formula & space group & theory & formation energy [eV atom⁻¹] \\
\hline
Zn$_5$N$_3$ & No. 164 & r²SCAN & 0.01 \\